r²SCAN predicts that trigonal AgSScSe (space group P3m1) has a magnetization M of 0.0 μB/atom.